Computed values

Q: What does PET-OMat-S (machine-learned potential) give for Co$_{3}$Ni$_{2}$ (No. 123)?
A: The lowest Γ-point phonon frequency excluding acoustic modes (imaginary reported as negative) is 69.96 cm^-1.

Q: What does DFT (r2SCAN) give for BInNbTa (No. 164)?
A: The lowest Γ-point phonon frequency excluding acoustic modes (imaginary reported as negative) is 63.28 cm^-1.

Task: estimate the MACE-MPA-0 (machine-learned potential) result for FePb$_{2}$Rh$_{4}$Zn (No. 123).
Answer: lowest Γ-point phonon frequency excluding acoustic modes (imaginary reported as negative) 72.24 cm^-1

Task: estimate the DFT (PBEsol) result for YIrIn (C2/m).
Answer: lowest Γ-point phonon frequency excluding acoustic modes (imaginary reported as negative) 67.90 cm^-1

Q: What does MACE-MPA-0 (machine-learned potential) give for GeNi$_{2}$Pt$_{2}$Si$_{3}$ (No. 6)?
A: The lowest Γ-point phonon frequency excluding acoustic modes (imaginary reported as negative) is 63.30 cm^-1.

Q: What does PET-OMAD-S (machine-learned potential) give for Cs2CaCu2S4 (C2/m)?
A: The lowest Γ-point phonon frequency excluding acoustic modes (imaginary reported as negative) is 44.21 cm^-1.

Q: What does r2SCAN+D3(BJ) give for C$_{26}$H$_{10}$N$_{4}$ (No. 2)?
A: The lowest Γ-point phonon frequency excluding acoustic modes (imaginary reported as negative) is 44.16 cm^-1.

Q: What does SevenNet-0 (machine-learned potential) give for AuP$_{2}$Si$_{4}$ (No. 12)?
A: The lowest Γ-point phonon frequency excluding acoustic modes (imaginary reported as negative) is 86.45 cm^-1.

Task: estimate the DFT (PBEsol) result for Fe$_{3}$SSe$_{3}$ (No. 166) (remark: doubtful).
Answer: lowest Γ-point phonon frequency excluding acoustic modes (imaginary reported as negative) -82.66 cm^-1

Q: What does PET-OMat-S (machine-learned potential) give for Fe$_{7}$Ni$_{3}$PdRu$_{3}$ (No. 99)?
A: The lowest Γ-point phonon frequency excluding acoustic modes (imaginary reported as negative) is 44.95 cm^-1.

Q: What does PET-OMat-S (machine-learned potential) give for TiTa2Mo (Fm-3m)?
A: The lowest Γ-point phonon frequency excluding acoustic modes (imaginary reported as negative) is 107.2 cm^-1.

Q: What does Stillinger-Weber (force field) give for HgS$_{2}$TeZn$_{2}$ (No. 44)?
A: The lowest Γ-point phonon frequency excluding acoustic modes (imaginary reported as negative) is 71.67 cm^-1.

Task: estimate the BEEF-vdW result for PtTaW$_{2}$ (No. 225).
Answer: lowest Γ-point phonon frequency excluding acoustic modes (imaginary reported as negative) 73.39 cm^-1

Q: What does MACE-MPA-0 (machine-learned potential) give for C$_{5}$Si$_{3}$TiV (No. 156)?
A: The lowest Γ-point phonon frequency excluding acoustic modes (imaginary reported as negative) is 82.52 cm^-1.

Q: What does PET-OMat-S (machine-learned potential) give for AlCuY$_{2}$ (No. 123)?
A: The lowest Γ-point phonon frequency excluding acoustic modes (imaginary reported as negative) is 103.4 cm^-1.

Q: What does HSEsol give for Cr$_{3}$Fe (No. 223) (remark: doubtful)?
A: The lowest Γ-point phonon frequency excluding acoustic modes (imaginary reported as negative) is -59.41 cm^-1.